Simulation summary

Calculations on a complex of scandium replacing hafnium and tungsten replacing hafnium in hafnium zirconate [Pc, no. 7] (polar orthorhombic phase, Hf and Zr in alternate (001) planes, charge 0, spin 1/2, about C1 symmetry, nucleus: Sc with 7 O at 2.06 to 2.49 Å, part of the defect, 3.57 Å from the atom with the most spin) with PBEsol on HSE06 geometries yield a local spin population from Voronoi analysis of 0.002 electrons.